Calculated properties

Calculations on MoCl5* on Mo3Si(110) (Si-terminated) with 14.8 H per nm² pre-adsorbed (slab area 1.35 × 10⁻¹⁴ cm² per cell) with rev-vdW-DF2 (remark: this method missed its lab check on clean surfaces; the layer rearranges into a higher form than its reference, and a lower one may exist; it may split as it lands) yield an adsorption energy penalty vs. the clean surface (positive = weaker binding) of 0.50 eV.
Calculations on Au at the Al position in 2H-aluminium nitride (M_tot = 1 μ_B at q = -1, M_tot = 0 μ_B at q = -2) with HISS (remark: such values missed their lab check) yield a Franck–Condon shift d_FC in charge state -1, from the geometry of charge state -2 of 0.73 eV, a dimensionless Huang–Rhys coupling constant S for the defect relaxing in charge state -1 from its charge -2 geometry of 23, a 1D effective phonon energy ħΩ, charge -1, -1/-2 CCD of 25 meV, a Franck–Condon shift d_FC in charge state -2, from the geometry of charge state -1 of 0.78 eV, a dimensionless Huang–Rhys coupling constant S for the defect relaxing in charge state -2 from its charge -1 geometry of 26 and a 1D effective phonon energy ħΩ, charge -2, -1/-2 CCD of 24 meV.